DFT results

We ran PET-MAD corrected by r2SCAN, by classical dynamics on Cu$_{11}$Se$_6$ (space group P$\bar{1}$, triclinic) (element: Cu, temperature: 600, vacancies: 0) (remark: from a line fitted to a curved Arrhenius plot) and found that its Cu diffusion activation energy E$_a$ (pristine crystal, MD with a DFT-corrected MLIP) is 0.31 eV.
We ran PET-OMat corrected by r2SCAN, by classical dynamics on Cu$_3$Se$_2$ (space group Imma, orthorhombic) (element: Cu, temperature: 600, vacancies: 0) (remark: from a line fitted to a curved Arrhenius plot, from simulated cells that differ widely) and found that its Cu diffusion activation energy E$_a$ (pristine crystal, MD with a DFT-corrected MLIP) is 0.41 eV.
When NaCu$_5$S$_3$ (space group P6$_3$22, hexagonal) is calculated with PET-MAD corrected by r2SCAN, by classical dynamics, the Cu diffusion activation energy E$_a$ (pristine crystal, MD with a DFT-corrected MLIP) is 1.52 eV.